Simulation summary

Ag3In2 (space group P-3m1), (01-11) surface | r²SCAN | work function: 4.22 eV
hexagonal Tm5In3 (space group P63/mcm, no. 193) | r²SCAN | density: 8.95 g/cm³ | energy above competing phases: 15 meV/atom | states at Fermi level: 1.09 per eV per atom